Computed values

1. ScTa$_{2}$N$_{3}$ (space group P6$_{3}$/mmc, no. 194): r²SCAN net moment 0.00 μB/atom
2. PbVO3 (space group P4mm): HSE net moment 0.00 μB/atom
3. Fe$_{3}$Co$_{4}$Ga (space group P4/mmm, no. 123): r²SCAN net moment 1.87 μB/atom
4. LaBiO$_{4}$ (space group P2/c, no. 13): HSE06+D3 net moment 0.00 μB/atom
5. RbZrTi$_{4}$NbSi$_{10}$As$_{2}$ (space group Imm2, no. 44): r²SCAN net moment 0.00 μB/atom
6. Rh$_{5}$Cu (space group P4/mmm, no. 123): r²SCAN net moment 0.00 μB/atom
7. BaSiC$_{3}$ (space group R-3m, no. 166): r²SCAN net moment 0.00 μB/atom
8. CaLu$_{2}$Rh$_{2}$GeSi$_{2}$ (space group Cmc2$_{1}$, no. 36): r²SCAN net moment 0.00 μB/atom